First-principles data

Q: What does rev-vdW-DF2 give for an ordered monolayer of the amine C6H7N (R-NH2 → RNH2*, R = phenyl) on clean Cu(111) (4.55 molecules per nm², 2 per cell) (remark: this kind of calculation missed its lab check; such changes were mostly too negative; not every molecule is bonded to the surface)?
A: The overlayer-induced change in work function ΔW is -1.42 eV.